Computed values

With hybrid DFT (HSE06), we obtain for rhombohedral Al7As2Sb5 (space group R3m) a computed band gap E_g of 1.1 eV.
Calculations on cubic Hf-Ta-Al compound HfTaAl4 (space group F-43m) with SCAN yield a computed band gap E_g of 0.0 eV.
Calculations on monoclinic CdMg2C3N6 (space group C2/m) with MGGAC yield a computed band gap E_g of 3.9 eV.
Calculations on tetragonal Ti-Co-Rh compound Ti3CoRh2 (space group P4/mmm) with hybrid DFT (HSE06) yield a computed band gap E_g of 0.0 eV.
Calculations on cubic rhodium bismuth selenide (RhBiSe) (space group P213) with HISS yield a computed band gap E_g of 0.9 eV.
With hybrid DFT (HSE06), we obtain for tetragonal hafnium tantalum nitride (Hf3TaN4) (space group P4/mmm) (cell parameters taken from Hf3ZrN4) a computed band gap E_g of 0.0 eV.
Calculations on rhombohedral scandium gallium nitride (Sc4Ga3N7) (space group R-3m) with DD-PBE0+SOC yield a computed band gap E_g of 1.1 eV.
In the lab, In2O3 (Ia-3) shows an optical gap of 3.75 eV (undoped). Calculations on In2O3 (space group Pbcn) (+0.75% uniaxial strain along [010]) with hybrid DFT (HSE06) yield a computed band gap E_g of 2.5 eV.